{"compound": "orthorhombic ZnBe2O3", "space_group": "Cmc21, #36", "method": "DD-RSH-CAM with spin-orbit coupling", "theoretical VBM–CBM gap [eV]": 7.6}
{"compound": "trigonal Ni11GaGe6O24", "space_group": "P-3m1, #164", "method": "DFT (r2SCAN)", "theoretical VBM–CBM gap [eV]": 0.0}